Q: What does rev-vdW-DF2 give for one Cr atom on free-standing monolayer 1H-TaS2 with O in place of one S of the upper face (where it lands from above) (remark: the spin state depends on the k-mesh)?
A: The Hirshfeld moment of Cr is 2.63 μB and the net spin moment is 2.39 μB.